Computed values

We ran scalar-relativistic LDA on a pair of neutral Se and Sb atoms in vacuum (b = 0 trajectory on the lowest electronic state found, as a function of relative translational energy) (remark: not checked against measurements) and found that its internuclear separation at closest approach for E = 1 eV is 1.821 angstrom, its internuclear separation at closest approach for E = 3 eV is 1.761 angstrom, its internuclear separation at closest approach for E = 10 eV is 1.627 angstrom, its internuclear separation at closest approach for E = 30 eV is 1.426 angstrom, its internuclear separation at closest approach for E = 100 eV is 1.152 angstrom and its internuclear separation at closest approach for E = 300 eV is 0.910 angstrom. When a pair of neutral N and Mn atoms in vacuum (b = 0 trajectory on the lowest electronic state found, as a function of relative translational energy) is calculated with scalar-relativistic PBE0 (remark: not checked against measurements), the internuclear separation at closest approach for E = 1000 eV is 0.3529 angstrom and the internuclear separation at closest approach for E = 3000 eV is 0.2189 angstrom. We ran scalar-relativistic ωB97M-V on a pair of neutral Tc and Tl atoms in vacuum (b = 0 trajectory on the lowest electronic state found, as a function of relative translational energy) (remark: not checked against measurements; lacks spin-orbit coupling, which matters here) and found that its internuclear separation at closest approach for E = 1 eV is 2.151 angstrom, its internuclear separation at closest approach for E = 3 eV is 2.019 angstrom, its internuclear separation at closest approach for E = 10 eV is 1.804 angstrom, its internuclear separation at closest approach for E = 30 eV is 1.547 angstrom and its internuclear separation at closest approach for E = 100 eV is 1.246 angstrom. When an isolated pair of neutral Br and Sn atoms (lowest electronic state found, head-on collision, by centre-of-mass energy) is calculated with scalar-relativistic MP2 (remark: not checked against measurements), the internuclear separation at closest approach for E = 1000 eV is 0.673 angstrom and the internuclear separation at closest approach for E = 3000 eV is 0.4743 angstrom. When an isolated pair of neutral Ta and Au atoms (lowest electronic state found, head-on collision, by centre-of-mass energy) is calculated with scalar-relativistic PBE0 (remark: not checked against measurements; lacks spin-orbit coupling, which matters here), the internuclear separation at closest approach for E = 1 eV is 1.968 angstrom, the internuclear separation at closest approach for E = 3 eV is 1.881 angstrom, the internuclear separation at closest approach for E = 10 eV is 1.707 angstrom, the internuclear separation at closest approach for E = 30 eV is 1.492 angstrom, the internuclear separation at closest approach for E = 100 eV is 1.235 angstrom and the internuclear separation at closest approach for E = 300 eV is 1.003 angstrom. When a pair of neutral N and Mo atoms in vacuum (b = 0 trajectory on the lowest electronic state found, as a function of relative translational energy) is calculated with scalar-relativistic Hartree-Fock (remark: not checked against measurements), the internuclear separation at closest approach for E = 1000 eV is 0.4203 angstrom and the internuclear separation at closest approach for E = 3000 eV is 0.2724 angstrom. We ran scalar-relativistic ωB97M-V on an isolated pair of neutral K and Sr atoms (lowest electronic state found, head-on collision, by centre-of-mass energy) (remark: not checked against measurements) and found that its internuclear separation at closest approach for E = 1 eV is 2.976 angstrom, its internuclear separation at closest approach for E = 3 eV is 2.371 angstrom, its internuclear separation at closest approach for E = 10 eV is 1.846 angstrom, its internuclear separation at closest approach for E = 30 eV is 1.468 angstrom, its internuclear separation at closest approach for E = 100 eV is 1.101 angstrom and its internuclear separation at closest approach for E = 300 eV is 0.817 angstrom. We ran scalar-relativistic PBE0 on a pair of neutral F and K atoms in vacuum (b = 0 trajectory on the lowest electronic state found, as a function of relative translational energy) (remark: not checked against measurements) and found that its internuclear separation at closest approach for E = 1 eV is 1.476 angstrom, its internuclear separation at closest approach for E = 3 eV is 1.410 angstrom, its internuclear separation at closest approach for E = 10 eV is 1.248 angstrom, its internuclear separation at closest approach for E = 30 eV is 1.009 angstrom, its internuclear separation at closest approach for E = 100 eV is 0.766 angstrom and its internuclear separation at closest approach for E = 300 eV is 0.574 angstrom.